Simulation summary

formula	system	theory	remark	gallium-71 quadrupolar coupling C_Q [MHz]	EFG asymmetry parameter η
a-GaZnO (Ga:Zn = 5:1)	Ga atom (neighbours O at 1.82, 1.83, 1.86 and 1.88 Å; nearest metal Ga at 2.82 Å; 1.96 Å from the defect) at an O vacancy (charge +2; the missing O was bonded to 3 Ga; nearest metals Ga at 2.0 Å, Ga at 2.1 Å, Ga at 2.7 Å, Ga at 2.7 Å and Zn at 3.2 Å)	r2SCAN	such values missed their lab check; a learned potential made the glass	-20.5	0.76
amorphous In-Ga-Zn oxide (In:Ga:Zn = 1:4:1)	Ga atom (bonded to 4 O; 2.57 Å from the defect) at interstitial H (charge -1; as a hydroxyl; nearest metals Zn at 2.4 Å, Ga at 2.5 Å, Zn at 2.6 Å, Ga at 2.6 Å and In at 3.1 Å)	r2SCAN	such values missed their lab check; a learned potential made the glass; metals trap two of the electrons, and in HSE06 such forms are almost never as stable as charge +1; includes a lasting rearrangement of the glass; the sign means little, as η is near 1	16.3	0.91